First-principles data

| Compound | Case | Functional | Remark | ¹⁷O quadrupole coupling C_Q (eQV_zz/h) [MHz] |
|---|---|---|---|---|
| non-crystalline In–Ga–Zn oxide with [In]:[Ga]:[Zn] = 2:1:1 | O atom (bonded to 4 In; 2.86 Å from the defect) at an O vacancy holding two H (charge +2; as one H on metal and a hydroxyl; the missing O was bonded to 2 In and 2 Zn; nearest metals Zn at 1.9 Å, In at 2.2 Å, In at 2.2 Å, Zn at 2.6 Å and Zn at 3.5 Å) | LAK on r2SCAN geometries | such values missed their lab check; a learned potential made the glass; the sign means little, as η is near 1 | 1.98 |